Computed values

* FeNiCdPb [P4mm]: DFT (PBEsol) volume 16.3 Å³ per atom
* ordered Si₀.₁₂₅Ge₀.₈₇₅ [P4̄3m], +2% biaxial strain in the (110) plane: GFN1-xTB (tight binding) volume 24.7 Å³ per atom